First-principles data

cubic Y<sub>2</sub>O<sub>3</sub>, vanadium-for-Y substitution, Wyckoff 24d, CN = 6 (O), d<sub>avg</sub> = 2.28 Å, optimal growth conditions for incorporation, μ_V = μ_V(element) + (-0.05 eV), μ_Y = μ_Y(element) + (-2.87 eV); r2SCAN with HSE06 band edges (remark: not checked against measurements); formation energy with Fermi level at valence band top (charge +2): -4.09 eV; formation energy with Fermi level at valence band top (charge +1): -1.82 eV; formation energy with Fermi level at valence band top (charge 0): 1.11 eV; formation energy with Fermi level at valence band top (charge -1): 5.50 eV; formation energy with Fermi level at valence band top (charge -2): 11.29 eV; formation energy with Fermi level at valence band top (charge -3): 17.39 eV
the gas-phase dissociation VOBr2 → VBr2 + O; ωB97M-V//ωB97X-D3(BJ) (remark: not checked against measurements; unsure, as CCSD(T) disagrees); bond dissociation energy at 0 K: 5.44 eV
reaction MoO<sub>2</sub>H⁺(g, rearranged) → Mo(O)H⁺(g) + O(g); ωB97M-V//ωB97X-D3(BJ) (remark: not checked against measurements; unsure, as CCSD(T) disagrees); dissociation energy at 0 K: 6.35 eV
a-In-Ga-O (cation ratio In:Ga = 3:1), O atom (neighbours Ga at 1.89 Å (which has 5 O), In at 2.11 Å (6 O), In at 2.15 Å (6 O)), defect-free quenched configuration #1, spectral broadening 1 eV, measured ZnO peak used as the energy calibration standard; r2SCAN with a full core hole (remark: not checked against measurements; a learned potential made the glass); peak cross-section of the O K-edge absorption (1st of 2 peaks): 0.98 Mb; peak cross-section of the O K-edge absorption (2nd of 2 peaks): 0.75 Mb
one N atom replacing one O atom in amorphous In-Ga-Zn oxide (In:Ga:Zn atomic ratio 1:1:4), at an O site with original bond lengths of 1.87, 1.92 and 1.93 Å (Zn–O) and 2.24 Å (In–O); r²SCAN (remark: a learned potential made the glass; not checked against measurements, and a related check on crystals missed; the RPA puts such levels lower in energy; one site in one model; in a larger cell the conduction band may take its electrons); transition level below conduction band (+1/-1): 0.46 eV
amorphous Ir20Al80, melt-quenched; r2SCAN on PBEsol geometries (remark: a learned potential made the glass); density of states at the Fermi level: 0.27 states/(eV atom)
gaseous Si(allyl)(NMe2)3; PBE0-D3(BJ); shortest Si-C distance (centre to ligand): 1.890 Å; longest Si-C distance (centre to ligand): 3.761 Å; Si-N distance (centre to ligand): 1.723 Å; intrinsic atomic orbital charge on the central Si: 1.42 e; Bader charge on the central Si: 3.08 e
a-In-Zn-O (cation ratio In:Zn = 1:3), In atom (bonded to 5 O; to 6 O without the defect; 2.81 Å from the defect) at an O vacancy (charge +2; the missing O was bonded to 2 In and 2 Zn; nearest metals In at 1.6 Å, Zn at 2.8 Å, In at 2.8 Å, Zn at 3.2 Å and Zn at 3.2 Å); r²SCAN (remark: not checked against measurements; a learned potential made the glass; includes a lasting rearrangement of the glass; without the cell's charged background, about 0.2 eV higher per unit of positive charge; with the core hole its sign may differ); initial-state In 1s binding-energy shift (relative to its element's mean in the defect-free film): 0.26 eV; initial-state In 1s binding-energy shift (relative to the same atom without the defect): 0.16 eV